Relaxed structures from a DFT study of the W2N (fcc metal with ordered N in half of its octahedral holes)(001) / hcp Ru(0001) junction

They can include metastable forms and reference structures, such as a clean host or a free molecule. Learned potentials proposed many of the starting structures, and made any amorphous part.

The stack (N25Ru75W50), relaxed in r2SCAN under constraints:
150
Lattice="9.6698 0 0 -0.1875 9.6662 0 0 0 33" pbc="T T F"
W 4.835 0 6.5
W 0.929 1.933 6.5
W 6.694 3.866 6.5
W 2.788 5.8 6.5
W 8.553 7.733 6.5
N 2.882 0.967 6.647
N 8.647 2.9 6.647
N 4.741 4.833 6.647
N 0.836 6.766 6.647
N 6.6 8.7 6.647
W 7.717 0.967 6.805
W 3.812 2.9 6.805
W -0.094 4.833 6.805
W 5.671 6.766 6.805
W 1.765 8.7 6.805
W 0 0 8.443
W 5.764 1.933 8.443
W 1.859 3.866 8.443
W 7.623 5.8 8.443
W 3.718 7.733 8.443
N 4.835 0 8.602
N 0.929 1.933 8.602
N 6.694 3.866 8.602
N 2.788 5.8 8.602
N 8.553 7.733 8.602
W 2.882 0.967 8.748
W 8.647 2.9 8.748
W 4.741 4.833 8.748
W 0.836 6.766 8.748
W 6.6 8.7 8.748
W 7.718 0.96 10.413
W 3.814 2.905 10.391
W 9.575 4.835 10.412
W 5.686 6.782 10.41
W 1.751 8.687 10.387
N 5.771 1.929 10.588
N 1.853 3.872 10.586
N 7.626 5.806 10.611
N 3.716 7.733 10.579
N -0.187 9.66 10.61
W 0.903 1.945 10.737
W 6.717 3.857 10.739
W 2.778 5.807 10.747
W 4.674 9.653 10.746
W 8.544 7.738 10.764
W 2.895 0.963 12.271
W 8.647 2.901 12.337
W 4.732 4.833 12.279
W 0.828 6.779 12.415
W 6.604 8.694 12.416
N 7.724 0.969 12.5
N 3.814 2.9 12.505
N 9.566 4.835 12.493
N 5.677 6.76 12.505
N 1.761 8.707 12.465
W 5.735 1.948 12.729
W 1.895 3.848 12.727
W 3.722 7.73 12.718
W 7.66 5.838 12.776
W 9.444 9.639 12.773
N 2.915 0.97 14.292
N 4.709 4.821 14.302
N 8.647 2.905 14.357
W 8.547 7.743 14.439
W 4.808 0.003 14.493
W 1.027 1.867 14.516
W 6.61 3.953 14.53
W 2.823 5.791 14.458
N 0.807 6.761 14.522
N 6.604 8.695 14.528
W 0.055 4.643 14.647
W 1.845 8.715 14.599
W 7.577 1.17 14.662
W 3.832 2.879 14.696
W 5.585 6.754 14.664
Ru 1.495 7.113 16.579
Ru 6.003 8.391 16.644
Ru 5.452 1.282 16.705
Ru 2.191 4.5 16.7
Ru 0.989 0.044 16.821
Ru 6.697 5.744 16.82
Ru 4.028 6.411 16.834
Ru 3.331 9.015 16.837
Ru 2.804 1.948 16.881
Ru 0.292 2.606 16.912
Ru 7.362 3.187 16.906
Ru 4.77 3.859 16.879
Ru 8.075 0.611 16.967
Ru 9.221 5.159 16.975
Ru 8.559 7.707 16.97
Ru 2.969 7.507 18.934
Ru 4.886 9.459 18.915
Ru 2.468 0.406 18.973
Ru 9.558 1.09 19.04
Ru 6.938 1.706 18.998
Ru 4.383 2.365 18.961
Ru 1.768 3.015 18.979
Ru 8.848 3.659 19.044
Ru 6.269 4.298 19.006
Ru 3.653 4.942 18.953
Ru 1.086 5.585 19.002
Ru 5.566 6.879 18.955
Ru 0.39 8.165 18.998
Ru 7.448 8.79 19.046
Ru 8.141 6.246 19.076
Ru 8.05 0.643 21.132
Ru 5.452 1.275 21.126
Ru 2.874 1.923 21.113
Ru 0.286 2.576 21.142
Ru 7.35 3.211 21.139
Ru 4.76 3.861 21.124
Ru 2.182 4.505 21.12
Ru 9.263 5.157 21.142
Ru 6.647 5.793 21.132
Ru 4.075 6.442 21.123
Ru 1.49 7.086 21.103
Ru 5.949 8.37 21.114
Ru 3.384 9.014 21.124
Ru 0.792 9.659 21.121
Ru 8.569 7.738 21.156
Ru 2.465 0.432 23.263
Ru 9.543 1.077 23.263
Ru 6.952 1.721 23.263
Ru 4.361 2.366 23.263
Ru 1.77 3.01 23.263
Ru 8.849 3.654 23.263
Ru 6.257 4.299 23.263
Ru 3.666 4.943 23.263
Ru 1.075 5.588 23.263
Ru 8.154 6.232 23.263
Ru 5.563 6.876 23.263
Ru 2.972 7.521 23.263
Ru 0.381 8.165 23.263
Ru 7.459 8.81 23.263
Ru 4.868 9.454 23.263
Ru 8.053 0.642 25.403
Ru 5.462 1.286 25.403
Ru 2.871 1.931 25.403
Ru 0.279 2.575 25.403
Ru 7.358 3.219 25.403
Ru 4.767 3.864 25.403
Ru 2.176 4.508 25.403
Ru 9.255 5.153 25.403
Ru 6.663 5.797 25.403
Ru 4.072 6.441 25.403
Ru 1.481 7.086 25.403
Ru 8.56 7.73 25.403
Ru 5.969 8.375 25.403
Ru 3.378 9.019 25.403
Ru 0.787 9.664 25.403

The stack (N25Ru75W50), relaxed in r2SCAN under constraints:
150
Lattice="9.6698 0 0 -0.1875 9.6662 0 0 0 33" pbc="T T F"
W 4.835 0 6.5
W 0.929 1.933 6.5
W 6.694 3.866 6.5
W 2.788 5.8 6.5
W 8.553 7.733 6.5
N 2.882 0.967 6.647
N 8.647 2.9 6.647
N 4.741 4.833 6.647
N 0.836 6.766 6.647
N 6.6 8.7 6.647
W 7.717 0.967 6.805
W 3.812 2.9 6.805
W -0.094 4.833 6.805
W 5.671 6.766 6.805
W 1.765 8.7 6.805
W 0 0 8.443
W 5.764 1.933 8.443
W 1.859 3.866 8.443
W 7.623 5.8 8.443
W 3.718 7.733 8.443
N 4.835 0 8.602
N 0.929 1.933 8.602
N 6.694 3.866 8.602
N 2.788 5.8 8.602
N 8.553 7.733 8.602
W 2.882 0.967 8.748
W 8.647 2.9 8.748
W 4.741 4.833 8.748
W 0.836 6.766 8.748
W 6.6 8.7 8.748
W 7.724 0.984 10.383
W 3.81 2.9 10.404
W -0.092 4.837 10.422
W 5.67 6.762 10.406
W 1.759 8.683 10.401
N 5.771 1.937 10.601
N 1.855 3.868 10.592
N 7.63 5.797 10.588
N 3.715 7.727 10.608
N -0.187 9.665 10.581
W 4.825 0.004 10.731
W 0.914 1.946 10.752
W 6.71 3.86 10.751
W 2.767 5.809 10.753
W 8.577 7.718 10.75
W 2.882 0.953 12.285
W 4.738 4.837 12.301
W 6.612 8.708 12.284
W 8.635 2.907 12.423
W 0.839 6.761 12.426
N 7.701 0.969 12.453
N 3.818 2.898 12.513
N 9.569 4.835 12.495
N 5.655 6.775 12.516
N 1.777 8.697 12.482
W 1.888 3.842 12.746
W 7.603 5.837 12.735
W 9.475 9.664 12.71
W 5.778 1.982 12.76
W 3.694 7.687 12.776
N 2.892 0.913 14.289
N 4.737 4.845 14.343
N 6.595 8.763 14.295
W 0.984 1.867 14.504
N 8.684 2.896 14.537
W 6.629 4.028 14.508
W 2.838 5.659 14.499
N 0.775 6.777 14.537
W 8.492 7.781 14.466
W 4.844 0.012 14.578
W 7.782 1.008 14.592
W -0.089 4.799 14.632
W 1.651 8.688 14.633
W 3.818 2.789 14.706
W 5.69 6.897 14.708
Ru 0.002 0.025 16.537
Ru 8.984 2.615 16.699
Ru 0.519 7.084 16.715
Ru 1.277 4.55 16.831
Ru 8.244 5.196 16.824
Ru 7.032 0.645 16.917
Ru 4.461 1.306 16.897
Ru 1.972 1.975 16.882
Ru 6.353 3.209 16.851
Ru 3.754 3.918 16.947
Ru 3.159 6.48 16.879
Ru 7.572 7.745 16.868
Ru 4.991 8.389 16.889
Ru 2.49 9.067 16.927
Ru 5.706 5.789 16.952
Ru 0.397 1.5 18.899
Ru 9.388 4.087 18.91
Ru 1.609 6.035 18.935
Ru 8.701 6.676 18.923
Ru 0.908 8.608 18.92
Ru 2.997 0.883 19.039
Ru 7.508 2.147 18.965
Ru 4.907 2.805 19.042
Ru 2.299 3.451 19.024
Ru 6.804 4.695 19.028
Ru 6.101 7.293 19.041
Ru 8.018 9.243 18.954
Ru 5.584 0.208 19.064
Ru 4.197 5.401 19.052
Ru 3.514 7.964 19.065
Ru 0.016 0.016 21.101
Ru 7.103 0.655 21.132
Ru 4.5 1.305 21.139
Ru 1.888 1.944 21.138
Ru 8.995 2.59 21.108
Ru 6.405 3.223 21.136
Ru 3.799 3.879 21.14
Ru 1.2 4.533 21.118
Ru 8.305 5.17 21.118
Ru 5.71 5.803 21.144
Ru 3.093 6.457 21.146
Ru 0.516 7.105 21.108
Ru 7.611 7.745 21.127
Ru 5.015 8.384 21.145
Ru 2.395 9.035 21.146
Ru 5.6 0.22 23.266
Ru 3.009 0.864 23.266
Ru 0.418 1.508 23.266
Ru 7.497 2.153 23.266
Ru 4.905 2.797 23.266
Ru 2.314 3.442 23.266
Ru 9.393 4.086 23.266
Ru 6.802 4.73 23.266
Ru 4.211 5.375 23.266
Ru 1.62 6.019 23.266
Ru 8.698 6.664 23.266
Ru 6.107 7.308 23.266
Ru 3.516 7.952 23.266
Ru 0.925 8.597 23.266
Ru 8.004 9.241 23.266
Ru 0.012 0.01 25.406
Ru 7.091 0.654 25.406
Ru 4.499 1.299 25.406
Ru 1.908 1.943 25.406
Ru 8.987 2.588 25.406
Ru 6.396 3.232 25.406
Ru 3.805 3.877 25.406
Ru 1.214 4.521 25.406
Ru 8.292 5.165 25.406
Ru 5.701 5.81 25.406
Ru 3.11 6.454 25.406
Ru 0.519 7.099 25.406
Ru 7.598 7.743 25.406
Ru 5.007 8.387 25.406
Ru 2.415 9.032 25.406

The stack (N25Ru75W50), relaxed in r2SCAN under constraints:
150
Lattice="9.6698 0 0 -0.1875 9.6662 0 0 0 33" pbc="T T F"
W 4.835 0 6.5
W 0.929 1.933 6.5
W 6.694 3.866 6.5
W 2.788 5.8 6.5
W 8.553 7.733 6.5
N 2.882 0.967 6.647
N 8.647 2.9 6.647
N 4.741 4.833 6.647
N 0.836 6.766 6.647
N 6.6 8.7 6.647
W 7.717 0.967 6.805
W 3.812 2.9 6.805
W -0.094 4.833 6.805
W 5.671 6.766 6.805
W 1.765 8.7 6.805
W 0 0 8.443
W 5.764 1.933 8.443
W 1.859 3.866 8.443
W 7.623 5.8 8.443
W 3.718 7.733 8.443
N 4.835 0 8.602
N 0.929 1.933 8.602
N 6.694 3.866 8.602
N 2.788 5.8 8.602
N 8.553 7.733 8.602
W 2.882 0.967 8.748
W 8.647 2.9 8.748
W 4.741 4.833 8.748
W 0.836 6.766 8.748
W 6.6 8.7 8.748
W 1.762 8.719 10.337
W 7.722 0.959 10.395
W 3.82 2.913 10.421
W -0.091 4.822 10.371
W 5.659 6.754 10.426
N 5.763 1.933 10.586
N 1.853 3.881 10.599
N 7.634 5.804 10.576
N 3.688 7.726 10.625
N -0.177 9.65 10.599
W 6.693 3.871 10.75
W 4.622 9.66 10.742
W 0.947 1.928 10.753
W 2.838 5.758 10.757
W 8.525 7.744 10.77
W 2.859 0.972 12.314
W 8.647 2.902 12.329
W 6.6 8.703 12.274
W 4.762 4.81 12.358
N -0.056 4.856 12.444
N 1.767 8.748 12.375
N 7.727 0.961 12.502
N 3.827 2.894 12.526
N 5.66 6.762 12.528
W 0.883 6.752 12.628
W 5.813 1.927 12.732
W 7.639 5.806 12.72
W 1.888 3.828 12.776
W 3.686 7.623 12.77
W 9.469 9.664 12.755
N 2.262 7.086 14.109
N 2.881 0.916 14.331
N 6.617 8.7 14.29
N 8.662 2.879 14.373
W 0.866 2.017 14.485
W 6.731 3.87 14.505
N 4.855 4.741 14.457
W 8.455 7.761 14.48
W 9.475 4.84 14.591
W 4.759 9.577 14.592
W 7.704 0.974 14.687
W 3.987 2.601 14.706
W 2.966 5.383 14.725
W 5.753 6.796 14.704
W 1.644 8.868 14.698
Ru 0.092 6.592 16.518
Ru 9.108 9.221 16.659
Ru 6.029 2.772 16.769
Ru 5.307 5.336 16.758
Ru 4.616 7.982 16.843
Ru 6.715 0.203 16.907
Ru 4.117 0.87 16.927
Ru 1.546 1.488 16.927
Ru 8.655 2.109 16.858
Ru 0.9 4.096 16.856
Ru 7.958 4.711 16.863
Ru 7.289 7.312 16.868
Ru 3.407 3.459 16.965
Ru 2.058 8.582 17.019
Ru 2.704 6.055 17.059
Ru 0.05 1.057 18.978
Ru 7.122 1.709 18.978
Ru 4.552 2.358 19.032
Ru 9.028 3.658 18.994
Ru 6.422 4.273 18.953
Ru 8.348 6.224 18.971
Ru 5.732 6.847 18.984
Ru 0.543 8.146 19.043
Ru 7.656 8.797 18.983
Ru 5.037 9.429 19.047
Ru 2.64 0.426 19.086
Ru 1.932 2.985 19.054
Ru 3.858 4.937 19.067
Ru 1.227 5.57 19.056
Ru 3.171 7.516 19.122
Ru 8.621 2.146 21.137
Ru 7.923 4.72 21.149
Ru 0.143 6.654 21.142
Ru 7.231 7.295 21.144
Ru 9.123 9.237 21.142
Ru 6.733 0.21 21.156
Ru 4.142 0.859 21.169
Ru 1.531 1.497 21.174
Ru 6.04 2.791 21.154
Ru 3.441 3.427 21.161
Ru 0.843 4.072 21.158
Ru 5.354 5.367 21.154
Ru 2.74 6.001 21.185
Ru 4.664 7.942 21.17
Ru 2.037 8.584 21.176
Ru 2.644 0.417 23.294
Ru 0.053 1.062 23.294
Ru 7.131 1.706 23.294
Ru 4.54 2.35 23.294
Ru 1.949 2.995 23.294
Ru 9.028 3.639 23.294
Ru 6.437 4.284 23.294
Ru 3.846 4.928 23.294
Ru 1.254 5.572 23.294
Ru 8.333 6.217 23.294
Ru 5.742 6.861 23.294
Ru 3.151 7.506 23.294
Ru 0.56 8.15 23.294
Ru 7.638 8.794 23.294
Ru 5.047 9.439 23.294
Ru 6.725 0.208 25.435
Ru 4.134 0.852 25.435
Ru 1.543 1.496 25.435
Ru 8.622 2.141 25.435
Ru 6.031 2.785 25.435
Ru 3.44 3.43 25.435
Ru 0.848 4.074 25.435
Ru 7.927 4.719 25.435
Ru 5.336 5.363 25.435
Ru 2.745 6.007 25.435
Ru 0.154 6.652 25.435
Ru 7.232 7.296 25.435
Ru 4.641 7.941 25.435
Ru 2.05 8.585 25.435
Ru 9.129 9.229 25.435

The stack (N25Ru75W50), relaxed in r2SCAN under constraints:
150
Lattice="9.6698 0 0 -0.1875 9.6662 0 0 0 33" pbc="T T F"
W 4.835 0 6.5
W 0.929 1.933 6.5
W 6.694 3.866 6.5
W 2.788 5.8 6.5
W 8.553 7.733 6.5
N 2.882 0.967 6.647
N 8.647 2.9 6.647
N 4.741 4.833 6.647
N 0.836 6.766 6.647
N 6.6 8.7 6.647
W 7.717 0.967 6.805
W 3.812 2.9 6.805
W -0.094 4.833 6.805
W 5.671 6.766 6.805
W 1.765 8.7 6.805
W 0 0 8.443
W 5.764 1.933 8.443
W 1.859 3.866 8.443
W 7.623 5.8 8.443
W 3.718 7.733 8.443
N 4.835 0 8.602
N 0.929 1.933 8.602
N 6.694 3.866 8.602
N 2.788 5.8 8.602
N 8.553 7.733 8.602
W 2.882 0.967 8.748
W 8.647 2.9 8.748
W 4.741 4.833 8.748
W 0.836 6.766 8.748
W 6.6 8.7 8.748
W 7.718 0.945 10.405
W 3.817 2.919 10.393
W -0.094 4.816 10.424
W 5.666 6.778 10.39
W 1.742 8.703 10.365
N 9.665 0 10.606
N 5.79 1.941 10.576
N 1.839 3.873 10.578
N 7.611 5.808 10.6
N 3.715 7.739 10.559
W 2.792 5.802 10.745
W 4.689 9.657 10.743
W 0.899 1.943 10.764
W 6.71 3.879 10.77
W 8.537 7.717 10.772
W 2.914 0.966 12.254
W 4.735 4.872 12.279
W 0.834 6.8 12.411
N 1.743 8.729 12.435
W 6.602 8.66 12.413
N 7.723 0.953 12.485
N 3.831 2.902 12.499
N -0.036 4.815 12.503
N 5.671 6.763 12.489
W 8.647 2.861 12.634
W 5.763 1.984 12.713
W 1.875 3.814 12.716
W 7.782 5.772 12.741
W 3.683 7.772 12.686
W 9.449 9.647 12.772
N 2.952 0.966 14.275
N 4.652 4.888 14.289
W 2.744 5.78 14.447
W 4.823 0.07 14.456
W 1.093 1.821 14.484
N 0.771 6.68 14.527
W 8.602 7.752 14.452
N 6.626 8.751 14.504
W 7.592 1.129 14.628
W 6.534 3.957 14.6
W 0.014 4.479 14.622
W 1.849 8.713 14.577
W 3.83 2.941 14.679
N 7.043 6.004 14.654
W 5.28 6.949 14.739
Ru 1.535 7.112 16.553
Ru 5.499 1.32 16.694
Ru 7.513 3.198 16.723
Ru 2.276 4.514 16.715
Ru 6.077 8.469 16.683
Ru 1.068 0.056 16.817
Ru 0.331 2.606 16.773
Ru 6.814 5.819 16.758
Ru 3.396 9.018 16.813
Ru 2.887 1.973 16.879
Ru 4.826 3.89 16.878
Ru 4.026 6.428 16.854
Ru 8.166 0.645 16.959
Ru 9.333 5.181 16.989
Ru 8.634 7.751 16.978
Ru 4.454 2.395 18.944
Ru 5.626 6.909 18.926
Ru 3.032 7.536 18.946
Ru 4.953 9.49 18.889
Ru 2.537 0.431 18.956
Ru 9.628 1.126 19.021
Ru 7.012 1.753 18.963
Ru 1.829 3.03 18.967
Ru 8.917 3.684 19.016
Ru 6.35 4.32 18.958
Ru 3.726 4.96 18.964
Ru 1.161 5.61 19.005
Ru 8.201 6.271 19.036
Ru 0.462 8.196 18.999
Ru 7.514 8.831 19.026
Ru 1.047 0.025 21.106
Ru 8.118 0.675 21.115
Ru 5.525 1.306 21.106
Ru 2.944 1.953 21.097
Ru 0.353 2.606 21.117
Ru 7.421 3.243 21.111
Ru 4.84 3.891 21.109
Ru 2.251 4.528 21.108
Ru 9.325 5.184 21.127
Ru 6.716 5.823 21.106
Ru 4.147 6.472 21.108
Ru 1.556 7.114 21.094
Ru 8.636 7.761 21.13
Ru 6.019 8.399 21.095
Ru 3.453 9.047 21.114
Ru 2.533 0.46 23.243
Ru 9.612 1.105 23.243
Ru 7.02 1.749 23.243
Ru 4.429 2.394 23.243
Ru 1.838 3.038 23.243
Ru 8.917 3.682 23.243
Ru 6.326 4.327 23.243
Ru 3.735 4.971 23.243
Ru 1.144 5.616 23.243
Ru 8.222 6.26 23.243
Ru 5.631 6.904 23.243
Ru 3.04 7.549 23.243
Ru 0.449 8.193 23.243
Ru 7.528 8.838 23.243
Ru 4.937 9.482 23.243
Ru 1.042 0.025 25.384
Ru 8.121 0.67 25.384
Ru 5.53 1.314 25.384
Ru 2.939 1.959 25.384
Ru 0.348 2.603 25.384
Ru 7.427 3.247 25.384
Ru 4.835 3.892 25.384
Ru 2.244 4.536 25.384
Ru 9.323 5.181 25.384
Ru 6.732 5.825 25.384
Ru 4.141 6.47 25.384
Ru 1.55 7.114 25.384
Ru 8.628 7.758 25.384
Ru 6.037 8.403 25.384
Ru 3.446 9.047 25.384

The stack (N25Ru74W50), relaxed in r2SCAN under constraints:
149
Lattice="9.6698 0 0 -0.1875 9.6662 0 0 0 33" pbc="T T F"
W 4.835 0 6.5
W 0.929 1.933 6.5
W 6.694 3.866 6.5
W 2.788 5.8 6.5
W 8.553 7.733 6.5
N 2.882 0.967 6.647
N 8.647 2.9 6.647
N 4.741 4.833 6.647
N 0.836 6.766 6.647
N 6.6 8.7 6.647
W 7.717 0.967 6.805
W 3.812 2.9 6.805
W -0.094 4.833 6.805
W 5.671 6.766 6.805
W 1.765 8.7 6.805
W 0 0 8.443
W 5.764 1.933 8.443
W 1.859 3.866 8.443
W 7.623 5.8 8.443
W 3.718 7.733 8.443
N 4.835 0 8.602
N 0.929 1.933 8.602
N 6.694 3.866 8.602
N 2.788 5.8 8.602
N 8.553 7.733 8.602
W 2.882 0.967 8.748
W 8.647 2.9 8.748
W 4.741 4.833 8.748
W 0.836 6.766 8.748
W 6.6 8.7 8.748
W 7.736 0.987 10.339
W 3.797 2.875 10.408
W -0.068 4.855 10.383
W 5.658 6.737 10.362
N 9.652 0.016 10.588
N 5.749 1.934 10.567
N 1.853 3.861 10.597
N 7.634 5.803 10.569
N 3.712 7.728 10.61
W 1.77 8.71 10.59
W 4.753 0.025 10.749
W 6.688 3.869 10.736
W 8.626 7.704 10.749
W 0.986 1.892 10.768
W 2.76 5.826 10.758
W 6.591 8.715 12.185
W 8.63 2.891 12.345
W 4.754 4.842 12.323
N 7.723 0.962 12.405
N -0.061 4.814 12.441
N 5.686 6.763 12.447
W 2.885 0.977 12.507
N 3.825 2.899 12.481
W 0.82 6.757 12.47
W 5.802 1.943 12.69
W 1.875 3.83 12.74
W 7.621 5.789 12.693
W -0.077 9.645 12.711
W 3.709 7.699 12.767
N 1.796 8.686 12.817
N 6.626 8.706 14.198
W 0.91 2.01 14.447
N 8.651 2.88 14.441
W 6.695 3.892 14.436
N 4.787 4.834 14.401
W 8.461 7.786 14.4
W 4.793 9.6 14.448
W 7.769 0.899 14.526
W 2.879 5.678 14.462
N 2.86 0.897 14.642
W 3.978 2.789 14.612
W 9.492 4.857 14.563
N 0.866 6.793 14.562
W 5.741 6.821 14.601
W 2.089 8.48 15.006
Ru -0.048 6.761 16.496
Ru 3.819 1.026 16.59
Ru 8.412 2.287 16.602
Ru 4.369 8.15 16.638
Ru 8.846 9.37 16.621
Ru 5.768 2.934 16.722
Ru 7.752 4.893 16.733
Ru 5.085 5.489 16.668
Ru 6.525 0.376 16.766
Ru 3.145 3.707 16.819
Ru 0.668 4.189 16.826
Ru 7.075 7.457 16.768
Ru 1.334 1.625 16.895
Ru 2.477 6.292 16.884
Ru 6.893 1.876 18.837
Ru 6.204 4.442 18.833
Ru 8.113 6.382 18.848
Ru 5.488 7.016 18.838
Ru 4.791 9.592 18.825
Ru 2.423 0.537 18.941
Ru 9.488 1.214 18.855
Ru 4.301 2.512 18.873
Ru 8.793 3.816 18.886
Ru 3.625 5.111 18.915
Ru 1.004 5.726 18.906
Ru 2.922 7.722 18.936
Ru 0.368 8.307 18.878
Ru 7.428 8.966 18.85
Ru 1.724 3.138 18.966
Ru 6.496 0.37 21.002
Ru 3.913 1.014 21.011
Ru 1.309 1.644 21.041
Ru 8.389 2.3 20.991
Ru 5.801 2.946 21.016
Ru 3.22 3.596 21.021
Ru 0.613 4.234 21.026
Ru 7.697 4.882 21.024
Ru 5.121 5.532 21.011
Ru 2.519 6.175 21.031
Ru -0.078 6.823 20.994
Ru 6.998 7.461 21
Ru 4.426 8.105 21.026
Ru 1.815 8.741 21.022
Ru 8.902 9.389 20.988
Ru 2.418 0.576 23.146
Ru 9.497 1.221 23.146
Ru 6.906 1.865 23.146
Ru 4.315 2.51 23.146
Ru 1.723 3.154 23.146
Ru 8.802 3.798 23.146
Ru 6.211 4.443 23.146
Ru 3.62 5.087 23.146
Ru 1.029 5.732 23.146
Ru 8.107 6.376 23.146
Ru 5.516 7.02 23.146
Ru 2.925 7.665 23.146
Ru 0.334 8.309 23.146
Ru 7.413 8.954 23.146
Ru 4.822 9.598 23.146
Ru 6.5 0.367 25.287
Ru 3.909 1.011 25.287
Ru 1.317 1.656 25.287
Ru 8.396 2.3 25.287
Ru 5.805 2.945 25.287
Ru 3.214 3.589 25.287
Ru 0.623 4.233 25.287
Ru 7.701 4.878 25.287
Ru 5.11 5.522 25.287
Ru 2.519 6.167 25.287
Ru -0.072 6.811 25.287
Ru 7.007 7.455 25.287
Ru 4.416 8.1 25.287
Ru 1.825 8.744 25.287
Ru 8.903 9.389 25.287

The stack (N26Ru75W52), relaxed in r2SCAN under constraints:
153
Lattice="9.6698 0 0 -0.1875 9.6662 0 0 0 33" pbc="T T F"
W 4.835 0 6.5
W 0.929 1.933 6.5
W 6.694 3.866 6.5
W 2.788 5.8 6.5
W 8.553 7.733 6.5
N 2.882 0.967 6.647
N 8.647 2.9 6.647
N 4.741 4.833 6.647
N 0.836 6.766 6.647
N 6.6 8.7 6.647
W 7.717 0.967 6.805
W 3.812 2.9 6.805
W -0.094 4.833 6.805
W 5.671 6.766 6.805
W 1.765 8.7 6.805
W 0 0 8.443
W 5.764 1.933 8.443
W 1.859 3.866 8.443
W 7.623 5.8 8.443
W 3.718 7.733 8.443
N 4.835 0 8.602
N 0.929 1.933 8.602
N 6.694 3.866 8.602
N 2.788 5.8 8.602
N 8.553 7.733 8.602
W 2.882 0.967 8.748
W 8.647 2.9 8.748
W 4.741 4.833 8.748
W 0.836 6.766 8.748
W 6.6 8.7 8.748
W -0.089 4.86 10.322
W 7.714 0.95 10.351
W 3.816 2.924 10.489
W 5.674 6.794 10.542
N 3.691 7.736 10.466
W 1.787 8.673 10.519
N 9.63 0.007 10.571
N 5.755 1.923 10.601
N 1.843 3.868 10.562
N 7.625 5.814 10.641
W 0.98 1.822 10.752
W 6.626 3.971 10.791
W 2.813 5.752 10.776
W 8.56 7.721 10.802
W 4.741 9.634 10.797
N -0.059 4.856 12.323
W 2.871 0.896 12.41
N 7.789 1.01 12.376
W 8.574 2.972 12.386
W 0.862 6.69 12.408
W 6.695 8.809 12.424
W 3.844 7.561 12.544
N 3.788 2.873 12.619
W 4.712 4.865 12.566
W 5.785 2.146 12.716
W 1.786 3.603 12.663
N 5.838 6.816 12.687
N 1.928 8.579 12.654
W -0.003 9.46 12.734
W 7.689 5.768 12.924
N 7.14 2.882 14.002
N 0.27 2.989 13.972
N 1.362 6.359 14.426
N 2.93 0.725 14.46
N 6.491 9.132 14.456
N 3.865 7.734 14.558
W 1.147 1.475 14.921
W 3.768 2.729 14.855
W 5.916 4.332 14.986
W 3.477 5.779 15.039
W 8.441 9.109 15.043
W 9.139 6.571 15.103
W 5.92 7.121 15.097
W 1.82 8.388 15.076
W 4.514 9.635 15.056
W 8.497 3.9 15.159
W 1.38 4.31 15.282
W 6.765 1.475 15.368
Ru 0.695 0.165 17.048
Ru 4.47 4.086 17.134
Ru 5.078 1.475 17.246
Ru 2.546 2.205 17.21
Ru 6.458 5.982 17.246
Ru 0.036 2.747 17.315
Ru 7.084 3.41 17.298
Ru 1.207 7.311 17.349
Ru 5.718 8.596 17.328
Ru 3.094 9.189 17.34
Ru 7.902 0.777 17.428
Ru 9.042 5.343 17.352
Ru 3.866 6.656 17.401
Ru 8.314 7.902 17.374
Ru 2.013 4.794 17.527
Ru 2.211 0.65 19.447
Ru 4.809 0.011 19.466
Ru 9.327 1.287 19.511
Ru 6.688 1.918 19.47
Ru 4.097 2.581 19.461
Ru 1.52 3.201 19.486
Ru 8.594 3.824 19.488
Ru 5.999 4.482 19.466
Ru 3.48 5.171 19.531
Ru 0.819 5.789 19.537
Ru 7.9 6.402 19.484
Ru 5.345 7.083 19.463
Ru 2.721 7.73 19.481
Ru 0.134 8.362 19.477
Ru 7.208 9.004 19.501
Ru 0.733 0.199 21.593
Ru 7.802 0.849 21.621
Ru 5.203 1.489 21.6
Ru 2.623 2.132 21.609
Ru 0.028 2.781 21.624
Ru 7.103 3.42 21.606
Ru 4.525 4.055 21.622
Ru 1.936 4.712 21.634
Ru 8.998 5.341 21.624
Ru 6.413 5.994 21.614
Ru 3.829 6.66 21.636
Ru 1.231 7.295 21.619
Ru 8.312 7.928 21.61
Ru 5.718 8.579 21.616
Ru 3.129 9.227 21.607
Ru 2.215 0.637 23.751
Ru 9.294 1.282 23.751
Ru 6.703 1.926 23.751
Ru 4.112 2.57 23.751
Ru 1.521 3.215 23.751
Ru 8.599 3.859 23.751
Ru 6.008 4.504 23.751
Ru 3.417 5.148 23.751
Ru 0.826 5.792 23.751
Ru 7.905 6.437 23.751
Ru 5.314 7.081 23.751
Ru 2.723 7.726 23.751
Ru 0.131 8.37 23.751
Ru 7.21 9.015 23.751
Ru 4.619 9.659 23.751
Ru 0.725 0.202 25.892
Ru 7.804 0.847 25.892
Ru 5.213 1.491 25.892
Ru 2.621 2.135 25.892
Ru 0.03 2.78 25.892
Ru 7.109 3.424 25.892
Ru 4.518 4.069 25.892
Ru 1.927 4.713 25.892
Ru 9.005 5.358 25.892
Ru 6.414 6.002 25.892
Ru 3.823 6.646 25.892
Ru 1.232 7.291 25.892
Ru 8.311 7.935 25.892
Ru 5.72 8.58 25.892
Ru 3.129 9.224 25.892
